zinc-blende GaN (F-43m) (+3% uniaxial strain along [111], other dimensions held) was studied in DFT (r2SCAN), where its mean nearest-neighbour distance equals 1.964 Å, its shortest Ga–X distance (X in the first shell) equals 1.964 Å and its maximum distance from Ga to its first-shell neighbors equals 1.991 Å.
Within DFT (r2SCAN), Si3Ge2Sn (I-4m2) (+2.4% uniaxial strain along [001], other dimensions held) is found to have a mean nearest-neighbour distance of 2.456 Å, a shortest Sn–X distance (X in the first shell) of 2.612 Å and a maximum distance from Sn to its first-shell neighbors of 2.612 Å.
Pb2GeSi7 (Imm2, No. 44) (on the lattice of Sn2GeSi7) was studied in DFT (r2SCAN), where its mean nearest-neighbour distance equals 2.417 Å and its mean distance between the lead site and the 4 closest atoms equals 2.599 Å.
InSnCu4 (F-43m) (on the lattice of InNbCu4) was studied in DFT (r2SCAN), where its mean nearest-neighbour distance equals 2.602 Å and its mean distance between the tin site and the 16 closest atoms equals 2.919 Å.
Within DFT (r2SCAN), L21 MnPd2In (+1.5% biaxial strain in the (001) plane, other dimensions held) is found to have a mean nearest-neighbour distance of 2.789 Å, a shortest Pd–X distance (X in the first shell) of 2.789 Å and a maximum distance from Pd to its first-shell neighbors of 2.789 Å.
Within DFT (r2SCAN), beta-TeO3 (+1.6% biaxial strain in the (10-10) plane, other dimensions held) is found to have a mean nearest-neighbour distance of 1.924 Å, a shortest Te–X distance (X in the first shell) of 1.921 Å and a maximum distance from Te to its first-shell neighbors of 1.932 Å.
Within DFT (r2SCAN), CdSnAsSb (R3m, No. 160) (+4.5% uniaxial strain along [0001], other dimensions held) is found to have a mean nearest-neighbour distance of 2.686 Å, a shortest As–X distance (X in the first shell) of 2.605 Å and a maximum distance from As to its first-shell neighbors of 2.636 Å.
LiZnAs (F-43m, No. 216) (on the lattice of LiZnP) was studied in DFT (PBEsol), where its mean nearest-neighbour distance equals 2.451 Å and its mean distance between the arsenic site and the 8 closest atoms equals 2.451 Å.
Within r2SCAN+D3(BJ), Sn2SiS3Se3 (P3m1, No. 156) (on the lattice of Sn2GeS3Se3) is found to have a mean nearest-neighbour distance of 2.562 Å and a mean distance between the silicon site and the 6 closest atoms of 2.483 Å.
Within hybrid DFT (HSE06), MgHgSe2 (P3m1, No. 156) (on the lattice of MgHgS2) is found to have a mean nearest-neighbour distance of 2.500 Å and a mean distance between the selenium site and the 4 closest atoms of 2.512 Å.
Within DFT (r2SCAN), Mg3ZnSe2Te2 (R3m) (on the lattice of Cd3ZnSe2Te2) is found to have a mean nearest-neighbour distance of 2.656 Å and a mean distance between the magnesium site and the 4 closest atoms of 2.704 Å.
Nb5Ag (Cmmm) (on the lattice of Nb5Cu) was studied in DFT (r2SCAN), where its mean nearest-neighbour distance equals 2.772 Å and its mean distance between the silver site and the 14 closest atoms equals 2.998 Å.
GaAl2As3 (P3m1, No. 156) (+2.4% biaxial strain in the (11-20) plane, other dimensions held) was studied in DFT (PBEsol), where its mean nearest-neighbour distance equals 2.492 Å, its shortest Ga–X distance (X in the first shell) equals 2.495 Å and its maximum distance from Ga to its first-shell neighbors equals 2.515 Å.
CH4 (I-43m) was studied in HSE06+D3, where its mean nearest-neighbour distance equals 1.089 Å, its shortest C–X distance (X in the first shell) equals 1.089 Å and its maximum distance from C to its first-shell neighbors equals 1.089 Å.
L12 PtCu3 (+2.4% biaxial strain in the (001) plane, other dimensions held) was studied in DFT (r2SCAN), where its mean nearest-neighbour distance equals 2.636 Å, its shortest Pt–X distance (X in the first shell) equals 2.636 Å and its maximum distance from Pt to its first-shell neighbors equals 2.667 Å.
TaCu (P-6m2) (on the lattice of TaAl) was studied in DFT (r2SCAN), where its mean nearest-neighbour distance equals 2.859 Å and its mean distance between the copper site and the 12 closest atoms equals 2.889 Å.
Ta5Pd2 (I4/mmm, No. 139) (+2.4% biaxial strain in the (001) plane, other dimensions held) was studied in DFT (r2SCAN), where its mean nearest-neighbour distance equals 2.812 Å, its shortest Pd–X distance (X in the first shell) equals 2.754 Å and its maximum distance from Pd to its first-shell neighbors equals 3.364 Å.
Within DFT (r2SCAN), Ag7Cu (Fm-3m, No. 225) (on the lattice of Pt7Cu) is found to have a mean nearest-neighbour distance of 2.760 Å and a mean distance between the silver site and the 12 closest atoms of 2.760 Å.
ZrO2 (P42/nmc) (+2% biaxial strain in the (100) plane, other dimensions held) was studied in DFT (r2SCAN), where its mean nearest-neighbour distance equals 2.076 Å, its shortest Zr–X distance (X in the first shell) equals 2.070 Å and its maximum distance from Zr to its first-shell neighbors equals 2.089 Å.
Y2CN2O2 (P-3m1, No. 164) (+6.75% shear strain between [11-20] and [1-100]) was studied in DFT (r2SCAN), where its mean nearest-neighbour distance equals 1.786 Å, its shortest Y–X distance (X in the first shell) equals 2.206 Å and its maximum distance from Y to its first-shell neighbors equals 2.657 Å.
ilmenite-type NaMnCl3 (+3% biaxial strain in the (11-20) plane, other dimensions held) was studied in hybrid DFT (HSE06), where its mean nearest-neighbour distance equals 2.607 Å, its shortest Cl–X distance (X in the first shell) equals 2.544 Å and its maximum distance from Cl to its first-shell neighbors equals 3.055 Å.
GaSb (R-3m, No. 166) (+2% uniaxial strain along [0001], other dimensions held) was studied in DFT (r2SCAN), where its mean nearest-neighbour distance equals 2.589 Å, its shortest Ga–X distance (X in the first shell) equals 2.498 Å and its maximum distance from Ga to its first-shell neighbors equals 2.681 Å.
Ti2CS (R3m, No. 160) (on the lattice of Hf2CS) was studied in DFT (r2SCAN), where its mean nearest-neighbour distance equals 2.353 Å and its mean distance between the titanium site and the 3 closest atoms equals 2.259 Å.
Within hybrid DFT (HSE06), Zn2SSe (I-42d, No. 122) (+1% biaxial strain in the (110) plane, other dimensions held) is found to have a mean nearest-neighbour distance of 2.397 Å, a shortest Zn–X distance (X in the first shell) of 2.372 Å and a maximum distance from Zn to its first-shell neighbors of 2.480 Å.